Simulation summary

Formula, Symmetry, System, Functional, Remark, Result
amorphous InGaZnO_x (In/Ga/Zn molar ratio 2/3/1), -, "Ga atom (with a share of the trapped electrons; neighbours O at 1.85, 1.85 and 1.94 Å; nearest metal In at 2.70 Å; 1.68 Å from the defect) at an O vacancy with one H 2.5 Å away (charge -1; as H on metal; the missing O was bonded to 2 In, 1 Ga and 1 Zn; the metals nearest to the vacant site are In at 1.6 Å, Ga at 1.7 Å, Zn at 2.3 Å, In at 2.6 Å and In at 3.5 Å)", HSE06 on r2SCAN geometries, "such values missed their lab check; a learned potential made the glass; metals trap two of the electrons, and in HSE06 such forms are almost never as stable as charge +1", C_Q(⁷¹Ga) 13.3 MHz; EFG asymmetry parameter η 0.11
alpha-Al₂O₃, R3̄c, "Ge substituting for Al complexed with Ca substituting for Al, charge +1, spin 1/2, about C1 symmetry, nucleus: Al with 6 O at 1.80 to 2.18 Å, 2.18 Å from the atom with the most spin", PBEsol on HSE06 geometries, the isotropic part lacks core polarization, ²⁷Al isotropic hyperfine coupling constant -14.2 MHz; ²⁷Al anisotropic hyperfine constant b (A∥ = a + 2b) 0.07 MHz
fivefold site on the (011̄2) surface of FeF₃, -, "reaction Fe* + 3 F* + 3 Sn(acac)2(g) → Fe vacancy + Fe(acac)3(g) + 3 SnF(acac)(g) at a top Fe atom (originally bonded to 5 F), 1.33 nm² supercell", HSE06-D3(BJ)//r2SCAN+rVV10, r2SCAN+rVV10 missed its lab check on which materials etch; another spin state is close in energy, "overall reaction energy, normalised to the number of atoms removed 2.54 eV"
SiMe3(NMe2) adsorbed on amorphous Ta2O5 with 4.7 OH per nm², -, "coverage 0.79 per nm², reacted: SiC5H16N (with H from the surface, unbound)", r2SCAN+rVV10, "not checked against measurements; one small patch, and a learned potential made the glass; the surface is metastable, as it has a lower form; other products may be lower", "reactive chemisorption energy, gas-phase reference (negative = exothermic) -1.45 eV"
"indium gallium oxide (amorphous, 1 In per 5 Ga)", -, "O atom (bonded to 3 Ga at 1.82 to 1.91 Å), no defects, quench #7", DFT-r2SCAN, such values missed their lab check; a learned potential made the glass, electric quadrupole coupling constant C_Q of the O-17 nucleus 4.72 MHz; EFG asymmetry parameter η 0.62
rutile GeO2 (P42/mnm) with Cl on 2.08% of the O sites (1.5×10²¹ cm⁻³), -, "periodic array of neutral dopants, at the undoped r2SCAN lattice, no spin-orbit coupling", DFT-r2SCAN, the same calculation in HSE06 missed its lab check, "calculated energy gap change due to doping, between the band edges of host character -0.009 eV"
Si(001)-(2×1):H surface (termination intact outside the sites involved), -, "band of the C-Si stretch of SiH3 bonded to C (mixed with the symmetric Si-C stretch of C bonded to four Si; one mode per cell) at the reacting site after the step Si2H6(g) → SiH3* + SiH3* (at the two atoms of one dimer (bare Si and bare C)), 2.4 nm² surface cell", DFT-PBEsol, the product may have lower forms, average interatomic distance in the bonds that stretch 1.884 Å
fluorite CaF₂, -, "Y substituting for Ca complexed with O substituting for F, charge 0, C3v symmetry, atom: the defect's O, with 1 Y, 3 Ca and 6 F as neighbours", DFT-r2SCAN, -, largest principal self-force constant with all other atoms frozen 15.8 eV/Å²; intermediate principal value of the onsite force-constant tensor Φii (all other atoms clamped) 8.82 eV/Å²; smallest eigenvalue of the on-site force-constant matrix with all other atoms held fixed 8.71 eV/Å²